{"formula": "regular Ge-Ge bond with an added H atom near the GeO2/Ge(001) interface", "case": "1.1 Å on the germanium side of interface no. 1", "xc": "DFT-HSE06", "remark": "one site in one model; shallow levels aren't counted; the passivant doesn't stay bonded at the defect; the defect moves or rebonds away from this site; includes a wider rearrangement of the stack", "energetically favored charge state with E_F at the VBM of germanium [e]": 1, "q(E_F = E_C), Ge [e]": -1}